First-principles data

PBEsol + Landauer transport predicts that Mn at the Σ3 (112)[1-10] symmetric tilt grain boundary in fcc Ir (substituting for Ir, 2.76 solute atoms per nm²) (remark: the same calculation in r2SCAN missed its lab check on pure metals' clean boundaries; what a magnetic solute adds depends strongly on the functional; may not be converged) has a spin-up RA product of 1.22 fΩ m² and a spin-down specific resistance of 1.38 fΩ m².
LDA + Landauer transport predicts that the Mn-doped Σ3 (112)[1-10] symmetric tilt grain boundary of fcc Rh (substituting for Rh, 5.65 solute atoms per nm²) (remark: the same calculation in r2SCAN missed its lab check on pure metals' clean boundaries; the solute hardly binds there; the solute's site lies off the boundary plane; what a magnetic solute adds depends strongly on the functional; may not be converged) has a spin-up RA product of 0.845 fΩ m² and a spin-down specific resistance of 1.32 fΩ m².
r2SCAN + Landauer transport gives Co substituting for Sc at the Σ3 (112)[1-10] symmetric tilt grain boundary of L1₂ Al3Sc (1.22 solute atoms per nm²) (remark: this method missed its lab check on pure metals' clean boundaries; what a magnetic solute adds depends strongly on the functional; the functionals differ on the solute's moment; may not be converged) a spin-up RA product of 3.95 fΩ m² and a spin-down specific resistance of 3.98 fΩ m².
PBEsol + Landauer transport predicts that substitutional Mn on the Al site of the Σ9(221)[1-10] symmetric tilt grain boundary in CsCl-type RuAl (3.75 solute atoms per nm²) (remark: the same calculation in r2SCAN missed its lab check on pure metals' clean boundaries; the solute hardly binds there; the solute's site lies off the boundary plane; what a magnetic solute adds depends strongly on the functional; may not be converged) has a spin-up RA product of 2.50 fΩ m² and a spin-down specific resistance of 2.04 fΩ m².
LDA + Landauer transport gives Co at the Σ17 (410)[001] symmetric tilt grain boundary in fcc Cu (substituting for Cu, 1.26 solute atoms per nm²) (remark: the same calculation in r2SCAN missed its lab check on pure metals' clean boundaries; the functionals differ widely on the added resistance; what a magnetic solute adds depends strongly on the functional; may not be converged) a spin-up RA product of 0.270 fΩ m² and a spin-down specific resistance of 0.724 fΩ m².
PBEsol + Landauer transport gives Mn occupying Si sites at the (101) twin plane in C54 TiSi2 (2.49 solute atoms per nm², with a the shortest axis and c the longest) (remark: the same calculation in r2SCAN missed its lab check on pure metals' clean boundaries; what a magnetic solute adds depends strongly on the functional; may not be converged) a spin-up RA product of 1.81 fΩ m² and a spin-down specific resistance of 3.14 fΩ m².